Computed values

Sb$_{4}$TeSe$_{3}$Cl$_{4}$ (space group P3m1), at the lattice parameters of Sb$_{4}$TeSe$_{3}$Br$_{4}$ by rVV10 → m$_{h}$* (harmonic average over directions) 0.901 m₀